Calculated properties

VAu2 (Cmcm) was studied in B3LYP, where its spin magnetic moment of V equals 2.49 μ_B.
Within SCAN, 1T-VSe2 is found to have a spin magnetic moment of V of 1.27 μ_B.